Calculations on Au4H4S3Se (#8) ((100) plane strained biaxially by -0.8%) with rVV10 (remark: without LO-TO splitting) yield a highest zone-center phonon frequency of 2418 cm-1. With PET-OMat-S (machine-learned potential), we obtain for L10 AuCu (#123) (+2% axial strain along [110] at fixed cross-section) (remark: without LO-TO splitting) a highest zone-center phonon frequency of 178 cm-1. Calculations on C5MoSi3Ti (#156) ((0001) in-plane biaxial strain of +2%, no out-of-plane cell relaxation) with DFT-PBEsol (remark: without LO-TO splitting) yield a highest zone-center phonon frequency of 778 cm-1. Calculations on Ba2OS3Ti (#71) with PBEsol+U (remark: without LO-TO splitting) yield a highest zone-center phonon frequency of 330 cm-1. Calculations on Ge2SSe (I41/amd) with PET-MAD-S 1.6 (machine-learned potential) (remark: without LO-TO splitting) yield a highest zone-center phonon frequency of 179 cm-1. With DFT-PBEsol, we obtain for CoMo3 (#71) (uniaxially strained by +1% along [001]) (remark: without LO-TO splitting) a highest zone-center phonon frequency of 263 cm-1. Calculations on LiLu2NbO6 (#146) with MACE-MPA-0 (machine-learned potential) (remark: without LO-TO splitting) yield a highest zone-center phonon frequency of 700 cm-1. With DFT (r2SCAN), we obtain for CaInLaSn (#216) (remark: without LO-TO splitting) a highest zone-center phonon frequency of 156 cm-1. Calculations on BaN3V (#63) (pressure: 4 GPa) with DFT (r2SCAN) (remark: without LO-TO splitting) yield a highest zone-center phonon frequency of 1182 cm-1. With DFT-PBEsol, we obtain for B2Sc4SeSn (#187) (remark: without LO-TO splitting) a highest zone-center phonon frequency of 549 cm-1. With DFT (r2SCAN), we obtain for CaZnBr2 (R-3m) (remark: without LO-TO splitting) a highest zone-center phonon frequency of 233 cm-1. Calculations on ordered TiS0.5Se1.5 (#2) with r2SCAN+rVV10 (remark: without LO-TO splitting) yield a highest zone-center phonon frequency of 354 cm-1.